[LAK on r2SCAN geometries] α-Ga2O3 (R-3c) with Sb on 3.12% of the Ga sites (1.3×10²¹ cm⁻³), periodic array of neutral dopants, at the undoped r2SCAN lattice, no spin-orbit coupling (remark: not checked against measurements): mean energy of the Sb p level in the conduction band (above the valence band edge) = 6.87 eV, bottom of the Sb p level in the conduction band (above the valence band edge) = 6.56 eV, top of the Sb p level in the conduction band (above the valence band edge) = 7.15 eV, filling of the Sb p level in the conduction band = 0.0 %, share on Sb of the Sb p level in the conduction band = 30 %